crystal  symmetry  theory  result
TiTa6Nb2  P-3m1  r2SCAN meta-GGA  density of states at the Fermi level with spin-orbit coupling 1.27 per eV per atom; cohesive energy including spin-orbit coupling 6.92 eV per atom
tetragonal Au3 Ga1 Pd12  P4/mmm  r2SCAN meta-GGA  density of states at the Fermi level with spin-orbit coupling 1.05 per eV per atom
La2Pt2Te  P4/mbm  r2SCAN+rVV10  density of states at the Fermi level with spin-orbit coupling 0.31 per eV per atom
tetragonal Ga2 La1 Pt1 Si1  I4mm  r2SCAN meta-GGA  density of states at the Fermi level with spin-orbit coupling 0.29 per eV per atom
Mg3Cu8Sn  R3m  r2SCAN meta-GGA  density of states at the Fermi level with spin-orbit coupling 0.38 per eV per atom
tetragonal Ge3 La2 Pd1 Pt4  P$\bar{4}$m2  r2SCAN meta-GGA  density of states at the Fermi level with spin-orbit coupling 0.59 per eV per atom
monoclinic ordered Au$_2$In$_{0.5}$Al$_{0.5}$  P2$_1$/m  r2SCAN meta-GGA  density of states at the Fermi level with spin-orbit coupling 0.31 per eV per atom
monoclinic C1 Ge2 Ir2 La2  C2/m  r2SCAN meta-GGA  density of states at the Fermi level with spin-orbit coupling 0.60 per eV per atom
tetragonal Ag3 La2 Sn4 Zn1  P$\bar{4}$m2  r2SCAN meta-GGA  density of states at the Fermi level with spin-orbit coupling 0.28 per eV per atom
cubic Nb6 Os1 Pt1  Pm$\bar{3}$  r2SCAN meta-GGA  density of states at the Fermi level with spin-orbit coupling 0.58 per eV per atom; cohesive energy including spin-orbit coupling 6.79 eV per atom
orthorhombic Co1 Mn1 W1  Imma  r2SCAN meta-GGA  density of states at the Fermi level with spin-orbit coupling 0.56 per eV per atom; cohesive energy including spin-orbit coupling 5.08 eV per atom
orthorhombic Mn1 Pt1 Zn4  Cmmm  r2SCAN meta-GGA  density of states at the Fermi level with spin-orbit coupling 0.27 per eV per atom; cohesive energy including spin-orbit coupling 2.67 eV per atom
Sc2NiPtC  P4/mmm  r2SCAN meta-GGA  density of states at the Fermi level with spin-orbit coupling 0.59 per eV per atom; cohesive energy including spin-orbit coupling 5.81 eV per atom
monoclinic Ir1 Ni4 Sn1  C2/m  r2SCAN meta-GGA  density of states at the Fermi level with spin-orbit coupling 0.87 per eV per atom
tetragonal Ca2 Ir3 Pd1 Sn4  P$\bar{4}$m2  r2SCAN meta-GGA  density of states at the Fermi level with spin-orbit coupling 0.64 per eV per atom
monoclinic Au2 Cu3 Pd4  C2/m  r2SCAN meta-GGA  density of states at the Fermi level with spin-orbit coupling 0.48 per eV per atom
monoclinic B1 Ba2 Ir2 Sn2  C2/m  r2SCAN meta-GGA  density of states at the Fermi level with spin-orbit coupling 0.35 per eV per atom
tetragonal Ge3 La2 Rh4 Sb1  P$\bar{4}$m2  r2SCAN meta-GGA  density of states at the Fermi level with spin-orbit coupling 0.48 per eV per atom
cubic Hf1 Mo1 Pd1 Zr1  F$\bar{4}$3m  r2SCAN meta-GGA  density of states at the Fermi level with spin-orbit coupling 0.42 per eV per atom
Sr6MgAu  Amm2  r2SCAN meta-GGA  density of states at the Fermi level with spin-orbit coupling 0.88 per eV per atom
monoclinic Ga3 N3 Ta2 V4  C2/c  r2SCAN meta-GGA  density of states at the Fermi level with spin-orbit coupling 0.43 per eV per atom
orthorhombic Si2 Sn1 Sr2  Cmmm  r2SCAN meta-GGA  density of states at the Fermi level with spin-orbit coupling 0.30 per eV per atom
trigonal K1 Pt2 Sb2 Th1  P$\bar{3}$m1  r2SCAN+rVV10  density of states at the Fermi level with spin-orbit coupling 0.32 per eV per atom
Ca2Pt4GeSi3  P-4m2  r2SCAN meta-GGA  density of states at the Fermi level with spin-orbit coupling 0.40 per eV per atom
cubic Ag1 Fe4 Hf1  F$\bar{4}$3m  r2SCAN meta-GGA  density of states at the Fermi level with spin-orbit coupling 0.36 per eV per atom
BaPd2SbAs  I4/mmm  r2SCAN meta-GGA  density of states at the Fermi level with spin-orbit coupling 0.39 per eV per atom
La2Zn5Sn  Cmcm  r2SCAN meta-GGA  density of states at the Fermi level with spin-orbit coupling 0.47 per eV per atom
orthorhombic Co1 Ir1 Zr2  Amm2  r2SCAN meta-GGA  density of states at the Fermi level with spin-orbit coupling 0.70 per eV per atom; cohesive energy including spin-orbit coupling 6.11 eV per atom
orthorhombic Sb2 Te1  Cmcm  r2SCAN+rVV10  density of states at the Fermi level with spin-orbit coupling 0.48 per eV per atom
IrPtZnGa  Pmmm  r2SCAN meta-GGA  density of states at the Fermi level with spin-orbit coupling 0.26 per eV per atom
monoclinic Pt2 Sc2 Zn3  C2/m  r2SCAN meta-GGA  density of states at the Fermi level with spin-orbit coupling 0.51 per eV per atom; cohesive energy including spin-orbit coupling 4.09 eV per atom
tetragonal La1 Mg2 Pt2  I4/mmm  r2SCAN meta-GGA  density of states at the Fermi level with spin-orbit coupling 0.42 per eV per atom; cohesive energy including spin-orbit coupling 4.46 eV per atom